DFT results

Calculations on nitrogen on the aluminum site (N_Al) in wurtzite AlN (P63mc) (charge +3, Cs symmetry, local vibrational mode: the highest of 2, mainly a stretch of N-N) with RPBE at r²SCAN's lattice yield a harmonic vibrational wavenumber of 1051 cm⁻¹.